compound; system; method; remark; isotropic ⁸⁹Y hyperfine coupling a [MHz]; axial ⁸⁹Y hyperfine coupling b (A∥ = a + 2b) [MHz]
cubic Y2O3; Y-site Al, charge +2, spin 1, on the Y site with 6 O at a mean 2.28 Å, about C2 symmetry, nucleus: Y with 6 O at 2.24 to 2.37 Å, 4.96 Å from the atom with the most spin, mean of 2 alike; PBEsol on HSE06 geometries; the isotropic part lacks core polarization; 0.52; -0.60